Calculations on TaMnSb (F-43m, no. 216) with r2SCAN yield a calculated density of 10.79 g/cc, a decomposition energy ΔEd (compound minus competing phases) of 156 meV/atom, a cohesive energy per atom of 4.62 eV atom⁻¹ and a total DOS at the Fermi energy of 0.31 per eV per atom. Calculations on the (101) surface of K3Au5In (Imma, no. 74) with r²SCAN+rVV10 yield an E_vac − EF of 2.68 eV. Calculations on Rb3Cd2Br2F5 (I4/mmm, no. 139) with r2SCAN yield a formation energy per atom of -2.42 eV atom⁻¹. With r²SCAN+rVV10, we obtain for PbCuI3 (P3m1, no. 156) a volume per atom of 35.4 Å3/atom. Calculations on HfPS (P4/nmm, no. 129) with r2SCAN yield a volume per atom of 16.6 Å3/atom. Calculations on as-grown Ge:Al (Al concentration 10^18.9 cm⁻³, growth at 400 °C) with our DFT code (r²SCAN) yield a log10 of the free hole concentration p in cm⁻³ of 18.91, an acceptor energy level of 0.00709 eV and a chemical-potential supersaturation of -0.502 eV. With r2SCAN, we obtain for Ga4Te (P-3m1, no. 164) a calculated density of 5.40 g/cc, a decomposition energy ΔEd (compound minus competing phases) of 124 meV/atom, a cohesive energy per atom of 2.78 eV atom⁻¹ and a total DOS at the Fermi energy of 0.26 per eV per atom. With BEEF-vdW, we obtain for Zr7Pd13 (C2/m, no. 12) a calculated band-gap energy of 0.00 eV. With r²SCAN+rVV10, we obtain for the (0001) surface of CsHf2N3 (P63/mmc) a surface energy γ of 0.40 J/m^2. With our DFT code (r²SCAN), we obtain for GaAs:Cd (N_Cd = 10^19.1 cm⁻³, T_growth = 475 °C, anion share = 0.7) (remark: an upper limit) a log₁₀ of the charge carried by compensating defects in e per cm³ of 12. Calculations on a crystal of ZnTe with arsenic doping of 10^18.06 per cm³, thermally annealed at 500 °C following 1000 °C growth at anion share 0.5 under hydrogen at 10^−1 bar with VASP (PBEsol with hybrid band edges) yield a log10 of the free hole concentration p in cm⁻³ of 17.91, a log₁₀ of the charge carried by compensating defects in e per cm³ of 14.94 and a chemical-potential supersaturation of -0.596 eV. Calculations on Cs2HgO2 (I4/mmm) with DD-r²SCANH with spin-orbit coupling yield an Eg^dir − Eg (DD-r2SCANH) of 0.09 eV. Calculations on the (100) surface of Ba2Pt2SiAs (P21, no. 4) with r2SCAN yield an E_vac − EF of 2.94 eV. Calculations on lanarkite (Pb2O(SO4)) with r2SCAN yield a calculated band-gap energy of 3.61 eV. Calculations on Sm3Cu4Ge4 (Immm) with r2SCAN yield a volume per atom of 18.2 Å3/atom. Calculations on the type-B CoSi2/Si interface at a doping concentration of 2 × 10²⁰ cm⁻³ with PBEsol interface lineup with HSE06 bulk band edges including spin-orbit coupling yield an n-type SBH of 0.670 eV. Calculations on C: diamond with 4 H added, in charge state −1, structure 2710a4 with our DFT code (PBEsol) yield an E − E_initial of -6.03 eV. Calculations on KCu2MnO6 (R-3, no. 148) with r²SCAN+U yield a magnetic moment of 0.00 μ_B/atom. Calculations on Zn3Be2Se5 (C2, no. 5) with HSE06 yield a calculated band-gap energy of 3.30 eV. Calculations on RbKNb2N4 (Pbca) with r2SCAN yield a formation energy per atom of -1.00 eV atom⁻¹. With r2SCAN, we obtain for CoBe2Al3 (C2/m, no. 12) a magnetic moment of 0.00 μ_B/atom. Calculations on CsCl-type LaAg (Pm-3m) with PBE yield a formation energy per atom of -0.27 eV atom⁻¹. With r2SCAN, we obtain for LaFe2Si2 (I4/mmm) a magnetic moment of 0.00 μ_B/atom. Calculations on Ca3OsC (Pmmm, no. 47) with r²SCAN+rVV10 yield a magnetic moment of 0.00 μ_B/atom. With r2SCAN, we obtain for HfO2: monoclinic HfO2 with 3 H added, in charge state +1, structure 74d034 an E − E_initial of -0.22 eV. With HSE06, we obtain for YGaGeO5 (C2/c, no. 15) a calculated band-gap energy of 5.03 eV. With HSE06+D3, we obtain for AgCuAl2Te4 (I-42m) a formation energy per atom of -0.38 eV atom⁻¹. Calculations on Mg in Al18Ga18N36 with VASP (PBE+U) yield a defect level position above Ev of 0.5171 eV, a log₁₀ Cp of -4.84 cm³/s, a DLTS T_max of 211 K and an Eem of 3.29 eV. Calculations on PbSnF8 (I-4) with HSE06 yield a calculated minimum direct energy gap of 4.36 eV. With r2SCAN, we obtain for AcPtInSn2 (P4/nmm, no. 129) a volume per atom of 26.7 Å3/atom. With RPBE, we obtain for the (111) surface of TbMgNi4 (F-43m) an adsorption energy of atomic carbon at the GGA-RPBE level of 1.66 eV, an adsorption energy of atomic oxygen at the GGA-RPBE level of -1.41 eV and a difference in energy of adsorption (C minus O) at the GGA-RPBE level of 3.08 eV. Calculations on Ce2SnS5 (Pbam, no. 55) with a learned potential, on slabs that it relaxed and DFT didn't yield an area-weighted surface energy of the Wulff shape (MLIP-relaxed slabs, no DFT relaxation) of 0.82 J/m^2, an area fraction of the dominant facet family in the Wulff shape (MLIP-relaxed slabs, no DFT relaxation) of 23 %, a Wulff shape flatness (MLIP-relaxed slabs, no DFT relaxation) of 1.31, an elongation of the Wulff construction from slabs optimized with a machine learning interatomic potential but not with DFT of 1.22 and an ECS sphericity from MLFF-relaxed slabs without DFT relaxation of 0.92.